First-principles data

| crystal | symmetry | case | theory | remark | result |
|---|---|---|---|---|---|
| ThCo$_{3}$ | No. 11 | - | r2SCAN | - | mass per unit volume 10.54 g/cm3; decomposition energy (negative if stable) 156 meV per atom; cohesive energy 4.97 eV per atom; electronic DOS g(E$_{F}$) 0.82 per eV per atom |
| ordered Hf$_{0.75}$Zr$_{0.25}$O$_{2}$ | No. 121 | (001) facet, slab: large | the study of adsorption in HSE06+D4 (starting from r2SCAN's structures) | on one of two sides that nearly tie | energy of adsorption of fluorine from D4-corrected HSE06 1.30 eV |
| ScWC | No. 74 | - | PBEsol | - | bulk elastic modulus 162 GPa |
| Hf$_{18}$C$_{12}$Te$_{5}$ | No. 189 | - | r2SCAN | - | V/N 16.0 Å^3/atom |
| CoNiGeAs | No. 31 | - | r2SCAN+rVV10 | - | mass per unit volume 8.33 g/cm3; decomposition energy (negative if stable) 24 meV per atom; cohesive energy 4.49 eV per atom; electronic DOS g(E$_{F}$) 0.29 per eV per atom |
| EuMgIn$_{11}$Al$_{3}$F$_{24}$ | No. 65 | - | HSEsol | - | calculated band gap 1.93 eV |
| Sc4Zr3WN8 | R-3m | - | r2SCAN | - | bulk elastic modulus 250 GPa |
| PdTaO₄ | Cmmm | - | r2SCAN | - | shear modulus μ 76 GPa; elastic modulus (E) 201 GPa |
| Mn$_{4}$ScN$_{5}$ | No. 12 | - | r2SCAN | - | shear modulus μ 114 GPa; elastic modulus (E) 288 GPa |
| Li$_{4}$Mg$_{3}$Zn$_{9}$In$_{4}$S$_{20}$ | No. 1 | (10$\bar{1}$) facet | r2SCAN+rVV10 | may be polar | γ$_{surf}$ 0.81 J/m² |
| Ca16SmCu31O64 | P-1 | - | r2SCAN | - | V/N 11.1 Å^3/atom |
| K$_{4}$Sc$_{2}$S$_{5}$ | No. 14 | - | r2SCAN+rVV10 | - | heat of formation -1.77 eV per atom |